Computed values

oxidation of the germanium model compound GeH2(GeH3)–GeH3 at its Ge–Ge bond by the HO2⁻ anion in water, [etchant] = 1 mol/L, no additional explicit waters, single-step oxidation by r2SCAN-D4/SMD//B3LYP-D4 (remark: this method missed its lab check; the change with temperature is unreliable; with so few waters the barrier may be far off; ωB97M-V's barriers for Ge and SiGe are far above those from measured etch rates) => log10 of the Eyring rate per bond in s⁻¹ (80 °C, 1 mol/L of etchant) 5.2
aqueous cleavage of the Si-C bond of SiF3-C≡CH (a cluster model of a low-k film, as made or after a plasma) by water, extra explicit H2O: 3, medium: pure water, mechanism: associative by r2SCAN-D4/SMD//B3LYP-D4 (remark: this method missed its lab check; the change with temperature is unreliable) => log10 of the Eyring rate per bond in s⁻¹ (80 °C, in pure water) 3.3, log10 of the Eyring rate per bond in s⁻¹ (160 °C, in pure water) 3.7
Si-N bond breaking by HF(aq) plus H3O⁺(aq) in SiCN modeled as a Si(OH)3-N(CH3)SiH3 cluster, associative mechanism, 3 additional explicit waters, preformed etchant complex at 1 mol/L by LC-ωPBE-D3(BJ)/SMD//B3LYP-D4 (remark: this method missed its lab check; the change with temperature is unreliable; ωB97M-V's Si-N barriers are far below those from measured etch rates) => log10 of the Eyring rate per bond in s⁻¹ (80 °C, 1 mol/L of preassociated etchant) 8.2
aqueous cleavage of the Si-B bond of SiH2(OH)-BH3⁻ (a cluster model of boron-doped silicon) by OH⁻ with N(CH3)4⁺, 3 extra explicit H2O, [preassociated etchant] = 1 M, direct route, no adduct by PBE0-D3(BJ)/SMD//B3LYP-D4 (remark: this method missed its lab check; the change with temperature is unreliable) => log10 of the Eyring rate per bond in s⁻¹ (80 °C, 1 mol/L of preassociated etchant) -8.4
oxalic acid etching of the Zn-O bond of the Zn(OH)(H2O)2-OIn(OH)2(H2O) cluster (model of an In, Ga, Zn or Sn oxide, e.g. IGZO or ITO) in water, pathway with the entering group first bound to the metal, at 1 M etchant with 3 more explicit waters by r2SCAN-D4/SMD//B3LYP-D4 (remark: this method missed its lab check; the change with temperature is unreliable; the metal has fewer neighbors than in many solids, so may react far more easily than its film; the metal may hold too few waters; ωB97M-V's barriers on metals are below measured ones; forms with a further bridge, which can be much lower, were left out) => log10 of the Eyring rate per bond in s⁻¹ (80 °C, 1 mol/L of etchant) 8.5
aqueous oxidation of the Si-Ge bond of Si(OH)-Ge at a corner of a ten-atom cage cut from silicon and capped with H, as on a (111) face, with Si elsewhere (a cluster model of SiGe) by peracetic acid, stepwise oxidation mechanism, 3 additional explicit waters, etchant concentration 1 mol/L by r2SCAN-D4/SMD//B3LYP-D4 (remark: this method missed its lab check; the change with temperature is unreliable; ωB97M-V's barriers for Ge and SiGe are far above those from measured etch rates) => log10 of the Eyring rate per bond in s⁻¹ (80 °C, 1 mol/L of etchant) 1.6
aqueous H2O2 with HF oxidizing the Ge-Ge bond of the germanium model cluster GeH2(GeH3)-GeH3, one-step oxidation mechanism, with 3 additional explicit waters, etchant as a preformed complex at 1 M by r2SCAN-D4/SMD//B3LYP-D4 (remark: this method missed its lab check; the change with temperature is unreliable; B3LYP-D4 and ωB97M-V disagree, so the saddle may be misplaced; ωB97M-V's barriers for Ge and SiGe are far above those from measured etch rates) => log10 of the Eyring rate per bond in s⁻¹ (80 °C, 1 mol/L of preassociated etchant) -3.4
W-O bond breaking by acid hydrolysis (H3O⁺, aqueous) in the WO2(OH)-OWO2OH cluster model of WO3, 1 additional explicit water molecule(s), etchant 1 mol/L, hydrolysis pathway by PBE0-D3(BJ)/SMD//B3LYP-D4 (remark: this method missed its lab check; the change with temperature is unreliable; rough, as its top isn't a saddle; the metal has fewer neighbors than in many solids, so may react far more easily than its film; the metal may hold too few waters; with so few waters the barrier may be far off; ωB97M-V's barriers on metals are below measured ones; forms with a further bridge, which can be much lower, were left out) => log10 of the Eyring rate per bond in s⁻¹ (80 °C, 1 mol/L of etchant) 3.4, log10 of the Eyring rate per bond in s⁻¹ (160 °C, 1 mol/L of etchant) 3.5
aqueous oxidation of the Si-H bond of SiH(CH3)2-H (a cluster model of hydrogen-rich SiC or SiCO) by HO2⁻, one-step oxidation, [etchant] = 1 M, 3 extra explicit H2O by ωB97M-V/C-PCM//B3LYP-D4 (remark: this method missed its lab check; the change with temperature is unreliable) => log10 of the Eyring rate per bond in s⁻¹ (80 °C, 1 mol/L of etchant) -0.8
Ga-N bond breaking by HF(aq) plus H3O⁺(aq) in GaN modeled as a GaF2(H2O)-NHGa(OH)2(H2O) cluster, 1 M pre-complexed etchant, +3 explicit H2O, new metal-ligand bond forms first by PBE0-D3(BJ)/SMD//B3LYP-D4 (remark: this method missed its lab check; the change with temperature is unreliable; the metal has fewer neighbors than in many solids, so may react far more easily than its film; the metal may hold too few waters; ωB97M-V's barriers on metals are below measured ones; forms with a further bridge, which can be much lower, were left out) => log10 of the Eyring rate per bond in s⁻¹ (80 °C, 1 mol/L of preassociated etchant) 3.0
aqueous cleavage of the Si-O bond of Si(OH)2F-OH by HF2⁻ with NH4⁺, associative mechanism, 3 additional explicit waters, preformed etchant complex at 1 mol/L by PBE0-D3(BJ)/SMD//B3LYP-D4 (remark: this method missed its lab check; the change with temperature is unreliable) => log10 of the Eyring rate per bond in s⁻¹ (80 °C, 1 mol/L of preassociated etchant) 6.5
Si–N bond-breaking reaction of Si(NH2)(OH)2-N(SiH3)2 (a cluster representing silicon nitride) with HF and H3PO4 in water, associative mechanism, 3 additional explicit waters, preformed etchant complex at 1 mol/L by LC-ωPBE-D3(BJ)/SMD//B3LYP-D4 (remark: this method missed its lab check; the change with temperature is unreliable; probably overstates the barrier, as another protonated group would leave first; ωB97M-V's Si-N barriers are far below those from measured etch rates) => log10 of the Eyring rate per bond in s⁻¹ (80 °C, 1 mol/L of preassociated etchant) 8.1, log10 of the Eyring rate per bond in s⁻¹ (160 °C, 1 mol/L of preassociated etchant) 8.7